{"compound": "diamond cubic Si", "space_group": "Fd-3m", "system": "complex formed by a nitrogen substitutional and interstitial oxygen (N_{Si}–O_{i}), charge -1, C1 symmetry, local vibrational mode: the highest of 4, an asymmetric Si-O-Si stretch", "method": "PBEsol at r²SCAN's lattice", "vibrational wavenumber in the harmonic approximation using a cell with 64 sites and a single k point [cm-1]": 1041}
{"compound": "the gas-phase dissociative electron attachment e⁻ + SeEtCl → SeCl⁻ + C2H5", "method": "ωB97M-V//ωB97X-D3(BJ)", "remark": "not checked against measurements", "minimum energy thermochemically required for the reaction at 0 K [eV]": 0.17}
{"compound": "cubic Mo", "space_group": "Im-3m", "system": "(112)[-1-11] shear at a constant hydrostatic pressure of 8 GPa, other stress components relaxed, stress and strain relative to the hydrostatic state", "method": "r2SCAN", "normal strain ε_n across the shear plane at γ = 19.2% [%]": 0.7, "normal strain ε_n across the shear plane at γ = 21% [%]": 0.9}
{"compound": "a-Al2O3 on a-InGaZn4O7", "system": "O atom (bonded to 4 Zn at 1.91 to 2.10 Å; 6.5 Å into the amorphous InGaZn4O7 from the interface) in a stack", "method": "HSE06 ΔSCF", "remark": "atoms' shifts narrowly missed their lab check; one small model of the interface", "O 1s chemical shift from the average binding energy in the bulk-like region of the amorphous InGaZn4O7 [eV]": 0.13}